Simulation summary

Calculations on LiFeAlH₆ [#216] with r2SCAN, harmonic yield a lowest zone-centre optical mode frequency calculated with r2SCAN (negative if imaginary) of -344 cm⁻¹, a r2SCAN frequency of the highest-lying Γ phonon before the LO-TO correction of 2087 cm⁻¹, a lowest cell-doubling phonon frequency (r2SCAN, negative if imaginary) of -323 cm⁻¹, a wavenumber of the largest imaginary mode at the r²SCAN level (written as negative, 0 if absent) of -344 cm⁻¹ and an ω_max (r2SCAN) of 2119 cm⁻¹.
Calculations on Tl₂PbCdSe₄ [#156] with r2SCAN+rVV10 yield a density of 7.14 g/cc, a decomposition energy ΔE_d (compound minus competing phases) of 105 meV per atom, an atomisation energy per atom of 2.92 eV/atom and a DOS at E_F of 0.04 per eV per atom.